Calculated properties

transition-state theory on HSE06-D3(BJ)//r2SCAN+rVV10 gives the etch step (*O)2SiF2 + Cl2(g) → (*O)SiClF2 + *OCl (Cl2 breaking the Si-O back bond) on amorphous SiO2 surface with an F coverage of 4.1 nm⁻² (1.45 nm² cell, Si site starting with 1.56 and 1.58 Å bonds to F and 1.60 and 1.61 Å bonds to O) (remark: r2SCAN+rVV10 missed its lab check on barriers; a lower path may exist; one patch of a glass that a learned potential made; one site of one small amorphous model; the surface is metastable, as it has a lower form) a log10(rate/s⁻¹) per free site, from the gas at 1 Torr and 25 °C of -45.2, a log10(rate/s⁻¹) per free site, from the gas at 1 Torr and 250 °C of -24.7, a log10(rate/s⁻¹) per free site, from the gas at 1 Torr and 600 °C of -13.7, a log10 of the first-order rate constant in s⁻¹ for reaction of the adsorbed reactant at 25 °C of -41.3, a log10 of the first-order rate constant in s⁻¹ for reaction of the adsorbed reactant at 250 °C of -18.4 and a log10 of the first-order rate constant in s⁻¹ for reaction of the adsorbed reactant at 600 °C of -6.2.
transition-state theory on HSE06-D3(BJ)//r2SCAN+rVV10 with a CCSD(T) cluster correction predicts that the etch step (*Si)SiF3 + Cl(g) → *Si• + SiClF3(g) (Cl• breaking the last Si-Si back bond; once the site has reacted with 2 F2) on mono-F-terminated Si(100)-(2×1) (one F bonded to each dimer atom) (periodic surface cell, 1.18 nm² in area) (remark: this method missed its lab check on barriers; a barrierless path may exist; its electronic state is in doubt; semilocal DFT tends to lower or remove radicals' barriers; without the halogen atom's spin-orbit coupling) has a log10(rate/s⁻¹) per free site, from the gas at 1 Torr and 25 °C of -2.3, a log10(rate/s⁻¹) per free site, from the gas at 1 Torr and 250 °C of 0.5 and a log10(rate/s⁻¹) per free site, from the gas at 1 Torr and 600 °C of 2.1.
transition-state theory on r2SCAN+rVV10 predicts that the etch step (*Ge)(*GeH)Ge(OH)2 + HF(g) → (*Ge)GeF(OH)2 + *GeH2 (HF breaking the Ge-Ge chain bond; once the site has reacted with 1 H2O) on (110)-oriented germanium in which every top surface atom carries one H atom (simulation box with 1.36 nm² in-plane area) (remark: this method missed its lab check on barriers; a higher saddle may lie on the way) has a log10(r/s⁻¹) for barrier crossing per vacant site from the gas at 1 Torr and 25 °C of -14.5, a log10(r/s⁻¹) for barrier crossing per vacant site from the gas at 1 Torr and 250 °C of -7.1, a log10(r/s⁻¹) for barrier crossing per vacant site from the gas at 1 Torr and 600 °C of -3.0, a base-10 logarithm of the first-order rate constant in s⁻¹ for reaction of the adsorbed reactant at 25 °C of -14.4, a base-10 logarithm of the first-order rate constant in s⁻¹ for reaction of the adsorbed reactant at 250 °C of -2.8 and a base-10 logarithm of the first-order rate constant in s⁻¹ for reaction of the adsorbed reactant at 600 °C of 3.4.